Calculated properties

## TiTa2NbC4 [Cmmm]
PBEsol results
density of states N(E) averaged over approximately EF ± 0.4 eV: 0.320 states/eV per atom
Voigt–Reuss–Hill shear modulus: 223.3 GPa
Young's modulus E in the Hill approximation: 543.7 GPa
Poisson's ratio (Voigt–Reuss–Hill average): 0.217

## tetragonal ordered NaReAs0.5P0.5 [No. 99], under +3% of biaxial strain in the (001) plane
r2SCAN results
density of states N(E) averaged over approximately EF ± 0.4 eV: 0.524 states/eV per atom

## cubic Ti6Ir7Al16 [No. 225], tin substitutional on aluminum (SnAl) (9-fold site), 1 in 16
PET-MAD-S 1.6 (machine-learned potential) results
substitutional energy: 1.6 eV

## rhombohedral PbSiGe2(11-20) surface [No. 160], 4.2 Å film
PBEsol results
VBM depth below vacuum: 4.7 eV

## trigonal TaGeSi(0001) surface [No. 153], 11.1 Å film
PBEsol results
WF: 4.3 eV

## rhombohedral Ti2CN [No. 166]
r2SCAN results
average volume per atom: 10 Å³ per atom

## hexagonal K2Hg2BiSb [No. 187], silver substitutional on mercury (AgHg) (next to 3 Sb), 1 in 8
PBEsol results
cell parameter a: 4.850 Å
lattice parameter c: 10.32 Å
average of the 3 shortest interatomic distances from the doping site: 2.732 Å
relative change in volume per atom: -0.020 %

## rhombohedral K2BiSbO6 [No. 146]
PBE results
KSbO3–KBiO3 mixing energy (R-3 endmembers as reference): 1.971 meV atom⁻¹

## rhombohedral ordered In0.5Al0.5P0.5Sb0.5 [No. 160]
r2SCAN results
cell parameter a: 4.277 Å
lattice parameter c: 20.82 Å

## monoclinic AuAlC2N4 [No. 12], neutral nitrogen monovacancy (VN) (site 1 of 2), 24-atom cell
revPBE results
remark: doubtful
net spin magnetisation per cell: 0.118 μB
maximum atom-resolved spin moment: 0.007 μB

## cubic aluminum(111) surface [No. 225], 7.0 Å film
r2SCAN results
WF: 3.9 eV
experiment: work function = 4.25 eV (single crystal, (111) face, clean surface)

## Al2CoNi [P4/mmm]
revPBE results
density of states N(E) averaged over approximately EF ± 0.4 eV: 0.558 states/eV per atom

## chalcopyrite copper aluminum ditelluride(110) surface, 10.8 Å film
HSE06 results
calculated min. direct gap: 2.067 eV
experiment: bulk CuAlTe2 (I-42d): band gap = 2.06 eV

## Re4S3Se2Te3 [Cm]
r2SCAN+D3(BJ)-ATM results
remark: doubtful: it includes the strain energy of another functional's geometry
enthalpy of formation: -0.2 eV/atom

## monoclinic GeSi2N4(010) surface [No. 11], 7.4 Å film
PBE0@PBE results
calculated electronic band gap: 3.0 eV

## trigonal MoSi3C4 [No. 156]
RPBE results
density of states N(E) averaged over approximately EF ± 0.4 eV: 0.237 states/eV per atom

## tetragonal Hf5C2N3 [No. 139]
PBEsol results
average volume per atom: 12 Å³ per atom

## rhombohedral bismuth telluride [No. 166], two-dimensional crystal, 2 layers
PBE+D3(BJ) results
EA: 4.4 eV
experiment: Bi2Te3 (R-3m): electron affinity = 5.2 eV

## tetragonal cupric oxide(101) surface [No. 131], 7.6 Å film
PET-MAD-S 1.6 (machine-learned potential) results
surface energy γ: 0.8 J m-2

## rock-salt indium nitride(001) surface, 4.7 Å film
LDA results
remark: doubtful: it includes the strain energy of another functional's geometry
surface energy γ: 1.1 J m-2

## CuPt-ordered GaP0.5As0.5(11-20) surface, 8.0 Å film
PBEsol results
surface energy γ: 0.8 J m-2

## HfZrN2 [P4/mmm], under -0.8% of biaxial strain in the (001) plane
LDA results
density of states N(E) averaged over approximately EF ± 0.4 eV: 0.296 states/eV per atom

## triclinic AuIn2Sb2 [No. 2]
rSCAN results
density of states N(E) averaged over approximately EF ± 0.4 eV: 0.357 states/eV per atom

## cubic NaPtInPb(110) surface [No. 216], 4.9 Å film
PBE results
WF: 2.7 eV